DFT results

Formula	Space group	System	Method	Remark	Result	experiment
ordered BeS₀.₅Se₀.₅	No. 115	+0.8% strain applied along the [110] axis	CHGNet 0.3.0 (machine-learned potential)	-	volume 16.0 Å³ per atom	-
R-Nb2O5	C2/m	-	DFT-PBEsol	-	calculated band gap 2.18 eV	Nb2O5 (orthorhombic, Pbam): band gap 3.5 eV
Mo2IrSi3	P4/mmm	+1% biaxial strain in the (110) plane	hybrid DFT (HSE06)	-	calculated band gap 0.00 eV	-
Sr2NiGe	R3m	-	DFT-PBEsol	-	calculated band gap 0.00 eV	-
AuKSeS	No. 26	-	DFT (r2SCAN)	-	static dielectric constant 9.5	-
rubidium yttrium cesium sulfide RbY₂CsS₄	No. 187	-	DFT-PBEsol	-	bulk modulus 46 GPa	-
KB₃S₅	No. 1	+1.2% strain applied along the [010] axis	DFT (r2SCAN)	-	lowest optical phonon at the zone centre (negative if imaginary) 70.45 cm⁻¹	-
FeYB₂O₆	No. 148	-	DFT (r2SCAN)	not the ground state; without LO-TO splitting	highest zone-center phonon frequency 1232 cm⁻¹	-
barium lead tin sulfide Ba₃Pb₂SnS₆	No. 5	-	DFT-PBEsol	-	transverse speed of sound in a polycrystal 2.026 km/s; elastic Debye temperature 219.7 K	-
C₅Si₃	No. 38	-	DFT (r2SCAN)	-	density 3.052 g/cm³; mean distance to the nearest neighbour 1.747 Å; lattice constant a 2.968 Å; lattice constant b 6.021 Å; lattice constant c 8.789 Å; mean distance from the C site to its 4 nearest neighbours 1.801 Å	-
yttrium scandium indium nitride YScIn₂N₄	No. 12	-2.4% (001) biaxial strain	r²SCAN+rVV10	-	volume 12.3 Å³ per atom	-
manganese beryllium zinc oxide MnBeZn₂O₄	No. 121	-2.4% strain applied along the [110] axis	MS1	-	net magnetic moment 0.62 μB per atom	-
MgCdZnS3	Imm2	-	DFT (r2SCAN)	-	volume 22.4 Å³ per atom	-
NaGaH2	Cmcm	-	LAK	-	calculated band gap 1.60 eV	-
Sr₂H₃Br	No. 164	keeping the Ba₂H₃Br lattice	hybrid DFT (HSE06)	-	calculated band gap 2.85 eV	-
V₂Ba₂Se₂OF₂	No. 139	+1.5% strain applied along the [100] axis	DFT (r2SCAN)	not the ground state; doubtful: two programs disagree under PBEsol	net magnetic moment 0.67 μB per atom	-
Au-Ag compound Au₆Ag	No. 123	-	DFT-PBEsol	-	volume 18.3 Å³ per atom	-
cesium sodium yttrium chloride CsNa₂YCl₆	No. 146	-	DFT (r2SCAN)	-	lowest optical phonon at the zone centre (negative if imaginary) 38.42 cm⁻¹; mean electronic relative permittivity 2.538; long-wavelength refractive index (mean over directions) 1.593; birefringence (extraordinary less ordinary index) -0.007	-
YSeI	Pmmn	-	HSE06+D3	-	lowest optical phonon at the zone centre (negative if imaginary) 41.39 cm⁻¹	-
calcium yttrium tin oxide CaY₂SnO₆	No. 146	-	hybrid DFT (HSE06)	-	volume 13.8 Å³ per atom	-
Cd₄SSe₂Te	No. 123	-	BEEF-vdW	-	density of states within about 0.2 eV of the Fermi level 0.211 states/eV per atom	-
Ta2ZrN3	P63/mmc	-	DFT-PBEsol	-	density of states within about 0.4 eV of the Fermi level 0.360 states/eV per atom; shear modulus (Hill average) 221.2 GPa; Young's modulus (Hill average) 536.0 GPa; elastic constant C11 558.1 GPa; elastic constant C12 161.4 GPa; elastic constant C13 161.8 GPa	-
cadmium nitride CdN₆	No. 5	+2.4% [100] uniaxial strain, lateral dimensions fixed	hybrid DFT (HSE06)	-	calculated band gap 3.51 eV	-
Cu3Au-type InNi₃	-	+2% strain applied along the [110] axis	hybrid DFT (HSE06)	-	net magnetic moment 0.36 μB per atom	-
TaNO	No. 109	-	DFT (r2SCAN)	-	energy relative to the P21/c structure 68.68 meV/atom	-
Rh2ZnGe	Fm-3m	-	SOGGA	-	formation energy -0.55 eV per atom	-
Zr₃S₂Se₄	No. 164	+2% (0001) biaxial strain	HISS	-	calculated smallest direct gap 1.943 eV	-
hafnium molybdenum silicide Hf₃MoSi₂	No. 65	-	hybrid DFT (HSE06)	-	calculated band gap 0.00 eV	-
Zr-Sc-In-Al compound ZrScInAl	No. 139	-	DFT-PBEsol	-	longitudinal speed of sound in a polycrystal 5.274 km/s; transverse speed of sound in a polycrystal 2.978 km/s; elastic Debye temperature 363.1 K	-
hafnium nitride Hf₃N₄	No. 12	-	hybrid DFT (HSE06)	-	calculated band gap 1.90 eV	Hf3N4 (cubic (c-Hf3N4), I-43d): band gap 1.8 eV
Zr-Rh compound ZrRh₂	No. 194	-	r²SCAN+rVV10	-	formation energy -0.79 eV per atom	-
ZnCu₂ICl₃	No. 8	-	DFT (r2SCAN)	-	density 4.194 g/cm³; mean distance to the nearest neighbour 2.349 Å; lattice constant a 7.741 Å; lattice constant b 8.073 Å; lattice constant c 5.402 Å; β of the conventional cell 92.93 °	-